amorphous InGaZnO₄ surface carrying 6.9 × 10¹⁴ OH/cm², band of the skeletal bend at SiH2 bonded to N and O (mixed with the skeletal bend at C bonded to three C and N; rock of CH3 bonded to C; one mode per cell) at the reacting site before the step O-SiH2(NHtBu)* + H2O → O-SiH2(OH)* + tBuNH2 (earlier: SiH2(NHtBu)2 binds at O-H and loses NHtBu as tBuNH2), in-plane cell area of 1.2 nm² by rev-vdW-DF2 (remark: not checked against measurements; one small patch, and a learned potential made the glass) → IR intensity per cell with the field normal to the surface 1.5 km/mol
amorphous SiO₂ surface carrying 4.1 × 10¹⁴ OH/cm², band of the Si-O stretch of O bonded to Hf and Si (mixed with the Si-O stretch of OH bonded to Si; the higher in wavenumber of 2 such; one mode per cell) at the reacting site after the step O-H* + O-Hf(C5H5)(NMe2)2* → (O)2Hf(C5H5)(NMe2)* + HNMe2 (earlier: HfCp(NMe2)3 binds at O-H and loses NMe2 as HNMe2), in-plane cell area of 1.5 nm² by rev-vdW-DF2 (remark: not checked against measurements; one small patch, and a learned potential made the glass; the product may have lower forms) → IR intensity per cell with the field normal to the surface 440 km/mol
Si(100)-(2×1) with 0.5 ML OH and 0.5 ML H (one of each on every dimer, OH all on one side of the row), band of the rock of CH3 bonded to C (mixed with the skeletal bend at N bonded to two C and Hf; skeletal bend at Hf bonded to three N and O; the 3rd highest in wavenumber of 3 such; one mode per cell) at the reacting site after the step O-H* + Hf(NEtMe)4 → O-Hf(NEtMe)3* + HNEtMe, in-plane cell area of 1.2 nm² by r2SCAN+rVV10 (remark: not checked against measurements; the product may have lower forms) → IR intensity per cell with the field normal to the surface 0.7 km/mol
(0001) surface of β-Si₃N₄ bearing 6.0 NH₂ and 6.0 NH per square nanometer, band of the Si-N stretch of NH2 bonded to Hf and Si (one mode per cell) at the reacting site after the step N-H* + Hf(NMe2)4 → N-Hf(NMe2)3* + HNMe2, in-plane cell area of 1.5 nm² by PBEsol (remark: not checked against measurements; the product may have lower forms; rough, from few k-points) → absolute IR intensity A per cell (E ∥ surface, both directions summed) 17 km/mol